Computed values

monoclinic hafnium(IV) oxide, Ru in an interstitial position, charge +2, spin 1, about Ci symmetry, nucleus: Hf with 7 O at 2.02 to 2.29 Å, 4.73 Å from the atom with the most spin, mean of 2 alike; hybrid DFT (HSE06) (remark: the ground state is unsure); local spin population from Voronoi analysis: 0.005 electrons; net p-electron spin within the atom's projector augmented-wave sphere: 0.001 electrons; integrated d spin density inside the atomic PAW sphere: 0.005 electrons
4H-carborundum, Si vacancy paired with H in an interstitial position, 4H polytype, charge -1, spin 1, on the hexagonal site of Si, about C3v symmetry, nucleus: Si with 4 C at 1.83 to 1.91 Å, 1.83 Å from the atom with the most spin, mean of 6 alike; PBEsol on HSE06 geometries; local spin population from Voronoi analysis: 0.013 electrons
diamond cubic elemental silicon in Fd3̄m, N substitutional paired with a Zn substitutional, charge 0, spin 1/2, about Cs symmetry, nucleus: Si with 3 Si at 2.32 to 2.36 Å and 1 Zn at 2.48 Å, with the most spin, mean of 2 alike; r2SCAN on HSE06 geometries; local spin population from Voronoi analysis: 0.145 electrons
beta-trisilicon tetranitride in P6₃/m, substitutional Fe on the Si site, charge +1, spin 5/2, about Cs symmetry, nucleus: Si with 4 N at 1.72 to 1.74 Å, 3.03 Å from the atom with the most spin, mean of 4 alike; PBEsol on HSE06 geometries (remark: a state with opposed spins is lower; not HSE06's ground state; not a gapped ground state in this method); local spin population from Voronoi analysis: 0.020 electrons
alpha-quartz SiO2 in P3221, vacancy of O next to interstitial H, charge 0, spin 1/2, about C1 symmetry, nucleus: Si with 3 O at 1.62 to 1.64 Å, with the most spin; PBEsol on HSE06 geometries (remark: this charge is never the stable one); local spin population from Voronoi analysis: 0.596 electrons
zinc-blende SiGe in F-43m, B on Si's site next to a vacancy of Si, an ordered alloy, charge -1, spin 1, about Cs symmetry, nucleus: Si with 4 Ge at 2.40 to 2.42 Å, 2.42 Å from the atom with the most spin, mean of 2 alike; r2SCAN on HSE06 geometries; local spin population from Voronoi analysis: 0.056 electrons